formula	symmetry	case	theory	remark	specific surface energy [J/m^2]
Sc2SbSe	Pnma	(100) face, 16.9 Å film	SevenNet-0 (machine-learned potential)	-	1.0
CaSn2Te3	P-3m1	(11-20) face, 11.1 Å film	HISS	doubtful: it includes the strain energy of another functional's geometry	0.4
PtAu	P63/mmc	(10-10) surface, 7.3 Å film	EAM (force field)	-	1.4
Pd3Te2	R32	(0001) surface, 10.6 Å film	GGA-PBEsol	-	1.1
SrInP	Pnma	(100) surface, 3.7 Å film	r²SCAN	-	0.6
In3AlAs2Sb2	P3m1	(11-20) surface, 4.4 Å film	PET-MAD-S 1.6 (machine-learned potential)	-	0.4
Pt2PdB	Cmcm	(100) surface, 8.4 Å film	PET-MAD-S 1.6 (machine-learned potential)	doubtful: the cell, or its vacuum, may be too small for this result	1.9
MnFe	P-6m2	(11-20) face, 6.1 Å film	GGA-PBEsol	doubtful	3.5
CdZnSe2	R3m	(11-20) face, 6.2 Å film	GGA-PBEsol	-	0.4
Sr5Mg	R32	(10-10) surface, 4.0 Å film	GGA-PBEsol	-	0.4
HfMo2N3	P6322	(10-10) surface, 13.0 Å film	GGA-PBEsol	-	2.6
Cs2Cd2OSe2	C2/m	(010) face, 10.8 Å film	r²SCAN+D4	-	0.5
Hf4NiGe	I422	(100) surface, 6.5 Å film	GGA-PBEsol	-	2.3
Mn3Cu4Ge2	P-62m	(10-10) face, 17.9 Å film	SevenNet-0 (machine-learned potential)	-	1.0
TaNb8	I4/mmm	(100) face, 4.9 Å film	HSE	doubtful: it includes the strain energy of another functional's geometry	2.3
Pt4Ag5	I4/mmm	(110) face, 12.0 Å film	EAM (force field)	-	2.3